amorphous In-Ga-Zn oxide (In:Ga:Zn = 2:1:3), In atom (bonded to 6 O; 2.61 Å from the defect) at interstitial H (charge +1; as a hydroxyl; nearest metals Zn at 2.4 Å, Zn at 2.4 Å, In at 2.5 Å, In at 2.6 Å and In at 2.7 Å) by r2SCAN meta-GGA (remark: not checked against measurements; a learned potential made the glass; without the cell's charged background, about 0.2 eV higher per unit of positive charge; with the core hole its sign may differ) → initial-state In 1s binding-energy shift (relative to its element's mean in the defect-free film) -0.28 eV, initial-state In 1s binding-energy shift (relative to the same atom without the defect) 0.11 eV
a-InGaO (In:Ga = 3:1), In atom (bonded to 6 O; 3.59 Å from the defect) at an O vacancy holding one H (charge -1; as H on metal; the missing O was bonded to 3 In and 1 Ga; nearest metals In at 2.1 Å, In at 2.2 Å, Ga at 2.5 Å, In at 2.7 Å and In at 3.6 Å) by r2SCAN meta-GGA (remark: not checked against measurements; a learned potential made the glass; it may ionize in a larger cell; metals trap two of the electrons, and in HSE06 such forms are almost never as stable as charge +1; without the cell's charged background, about 0.2 eV higher per unit of positive charge; with the core hole its sign may differ) → initial-state In 1s binding-energy shift (relative to its element's mean in the defect-free film) 0.17 eV, initial-state In 1s binding-energy shift (relative to the same atom without the defect) 0.12 eV
non-crystalline In–Ga–Zn oxide with [In]:[Ga]:[Zn] = 3:2:1, In atom (neighbours O at 2.04, 2.10, 2.10 and 2.23 Å; H at 1.89 Å; nearest metal In at 3.14 Å; 1.89 Å from the defect) at an O vacancy holding one H (charge +1; as H on metal; the missing O was bonded to 4 In; nearest metals In at 2.0 Å, In at 2.2 Å, In at 2.2 Å, In at 2.3 Å and Ga at 3.3 Å) by r2SCAN meta-GGA (remark: not checked against measurements; a learned potential made the glass; without the cell's charged background, about 0.2 eV higher per unit of positive charge; with the core hole its sign may differ) → initial-state In 1s binding-energy shift (relative to its element's mean in the defect-free film) 0.31 eV, initial-state In 1s binding-energy shift (relative to the same atom without the defect) 0.44 eV
amorphous In2O3, In atom (bonded to 6 O; 3.28 Å from the defect) at an O vacancy holding two H (charge +2; as one H on metal and a hydroxyl; the missing O was bonded to 4 In; nearest metals In at 2.1 Å, In at 2.1 Å, In at 2.4 Å, In at 2.6 Å and In at 3.5 Å) by r2SCAN meta-GGA (remark: not checked against measurements; a learned potential made the glass; without the cell's charged background, about 0.2 eV higher per unit of positive charge; with the core hole its sign may differ) → initial-state In 1s binding-energy shift (relative to its element's mean in the defect-free film) -0.21 eV, initial-state In 1s binding-energy shift (relative to the same atom without the defect) 0.04 eV